Simulation summary

Crystal; Space group; Functional; E_coh (DMC) [eV per atom]
Li2BaTe2; No. 62; diffusion Monte Carlo on cohesion (with LDA's fixed nodes); 3.61